DFT results

Formula; Space group; Case; Method; Calculated E_gap (HOMO-LUMO) [eV]
In₄Ga₃As₆Sb; R3m; neutral Sb-on-In antisite defect (site 4 of 4), supercell size: 42 atoms; TM; 0.000